Computed values

r²SCAN-D4//rev-vdW-DF2 predicts that solid Ga(C3H9As)Cl3 (C3H9As has SMILES C[As](C)C) (molecular crystal, space group P21/m, 2 formula units per primitive cell) (remark: the same calculation in rev-vdW-DF2 missed its lab check on differences between like compounds) has a static-lattice sublimation energy of 113.6 kJ mol⁻¹, a ΔH$_{subl}$ at T = 298 K of 108.2 kJ mol⁻¹ and a van der Waals (D4) contribution to the static-lattice sublimation energy of 47.7 kJ mol⁻¹.